Simulation summary

Formula, Space group, Theory, Net magnetic moment [μB per atom], lab value
CoZnF5, No. 2, r2SCAN+U, 0.00, -
RhFe3, No. 71, DFT (r2SCAN), 2.41, Fe0.75Rh0.25 (alloy): saturation moment per atom 2.39 μB (0 K)
Co2SrP4, No. 139, DFT (r2SCAN), 0.10, -
Cu2PdSc6, No. 71, DFT (r2SCAN), 0.08, -
Fe2Hf6N, No. 14, DFT (r2SCAN), 0.00, -
Mn2Mg3O8, No. 64, r2SCAN+U, 0.00, -
Co3F8·2H2O, No. 2, r2SCAN+U, 0.18, -
InNiTi2, No. 123, DFT (r2SCAN), 0.00, -